| Formula | System | Theory | Remark | Equilibrium charge state at E_F = E_VBM of Si [e] | q at E_F = E_CBM of Si [e] |
|---|---|---|---|---|---|
| an O vacancy with added H near the interface of SiO2 on Si(001) | 0.5 Å into the amorphous SiO2 from interface 1 | DFT-HSE06 | one site in one model; shallow levels aren't counted | 1 | -1 |